tetragonal yttrium bismuth selenide Y$_{5}$Bi$_{4}$Se (No. 87) was studied in r2SCAN+rVV10, where its Y 4d electron count per atom (filled states) equals 2.0, its Bi 6s electron count per atom (filled states) equals 1.6, its E$_{F}$-referenced center of mass of the occupied Bi 6s partial DOS equals -11.35 eV, its Bi 6p electron count per atom (filled states) equals 3.9, its E$_{F}$-referenced center of mass of the occupied Bi 6p partial DOS equals -2.80 eV and its Se 4p electron count per atom (filled states) equals 4.7.

Within r2SCAN+rVV10, orthorhombic MgTlBi intermetallic (No. 62) is found to have a Tl 6s electron count per atom (filled states) of 1.8, a VBM-referenced center of mass of the occupied Tl 6s partial DOS of -5.52 eV, a Tl 6p electron count per atom (filled states) of 1.4, a Bi 6s electron count per atom (filled states) of 1.8, a VBM-referenced center of mass of the occupied Bi 6s partial DOS of -10.58 eV and a Bi 6p electron count per atom (filled states) of 4.2.

delafossite AgO$_{2}$Yb was studied in r²SCAN, where its Ag 4d electron count per atom (filled states) equals 9.7, its VBM-referenced center of mass of the occupied Ag 4d partial DOS equals -3.04 eV, its Yb 5d electron count per atom (filled states) equals 1.3, its VBM-referenced center of mass of the occupied Yb 5d partial DOS equals -3.41 eV, its Yb 4f electron count per atom (filled states) equals 13.1 and its VBM-referenced center of mass of the occupied Yb 4f partial DOS equals -1.56 eV.

Within r²SCAN, orthorhombic Ba$_{3}$Pd$_{2}$Sn$_{7}$ intermetallic (No. 65) is found to have a Ba 5p electron count per atom (filled states) of 6.0, an E$_{F}$-referenced center of mass of the occupied Ba 5p partial DOS of -13.52 eV, a Pd 4d electron count per atom (filled states) of 9.4, an E$_{F}$-referenced center of mass of the occupied Pd 4d partial DOS of -3.21 eV, a Sn 5s electron count per atom (filled states) of 1.6 and an E$_{F}$-referenced center of mass of the occupied Sn 5s partial DOS of -6.99 eV.

Within r²SCAN, orthorhombic SrZnAl intermetallic (No. 62) is found to have a Zn 3d electron count per atom (filled states) of 10, an E$_{F}$-referenced center of mass of the occupied Zn 3d partial DOS of -7.17 eV, an Al 3p electron count per atom (filled states) of 3.2 and an E$_{F}$-referenced center of mass of the occupied Al 3p partial DOS of -1.63 eV.

Within r²SCAN, tetragonal yttrium nickel germanide Y$_{5}$Ni$_{2}$Ge (No. 140) is found to have a Ge 4p electron count per atom (filled states) of 3.3 and an E$_{F}$-referenced center of mass of the occupied Ge 4p partial DOS of -2.14 eV.

Ba4Pd2PtO10 (P21/c) was studied in r²SCAN, where its O 2p electron count per atom (filled states) equals 5.1 and its VBM-referenced center of mass of the occupied O 2p partial DOS equals -2.65 eV.

CaCoGe2 (Cmcm) was studied in r²SCAN, where its Co 3d electron count per atom (filled states) equals 8.1, its E$_{F}$-referenced center of mass of the occupied Co 3d partial DOS equals -1.51 eV, its Ge 4s electron count per atom (filled states) equals 1.5, its E$_{F}$-referenced center of mass of the occupied Ge 4s partial DOS equals -8.83 eV, its Ge 4p electron count per atom (filled states) equals 3.2 and its E$_{F}$-referenced center of mass of the occupied Ge 4p partial DOS equals -3.09 eV.

Within r²SCAN, hexagonal YPdTl intermetallic (No. 189) is found to have a Tl 6p electron count per atom (filled states) of 2.2 and an E$_{F}$-referenced center of mass of the occupied Tl 6p partial DOS of -2.24 eV.

tetragonal La$_{2}$MgPd$_{4}$Ga$_{3}$ intermetallic (No. 115) was studied in r²SCAN, where its Ga 4s electron count per atom (filled states) equals 1.2, its E$_{F}$-referenced center of mass of the occupied Ga 4s partial DOS equals -6.60 eV, its Ga 4p electron count per atom (filled states) equals 2.2 and its E$_{F}$-referenced center of mass of the occupied Ga 4p partial DOS equals -2.60 eV.

Within r²SCAN, orthorhombic gadolinium gold oxide Gd$_{4}$Au$_{2}$O$_{9}$ (No. 60) is found to have a Gd 5d electron count per atom (filled states) of 1.2, a VBM-referenced center of mass of the occupied Gd 5d partial DOS of -2.63 eV, a Gd 4f electron count per atom (filled states) of 7.1, a VBM-referenced center of mass of the occupied Gd 4f partial DOS of -2.41 eV, an Au 5d electron count per atom (filled states) of 8.8 and a VBM-referenced center of mass of the occupied Au 5d partial DOS of -3.91 eV.

Zr4GaAsN2 (P-6m2) was studied in r²SCAN, where its As 4s electron count per atom (filled states) equals 1.5, its E$_{F}$-referenced center of mass of the occupied As 4s partial DOS equals -11.52 eV, its As 4p electron count per atom (filled states) equals 3.7, its E$_{F}$-referenced center of mass of the occupied As 4p partial DOS equals -3.43 eV, its N 2p electron count per atom (filled states) equals 4.1 and its E$_{F}$-referenced center of mass of the occupied N 2p partial DOS equals -5.31 eV.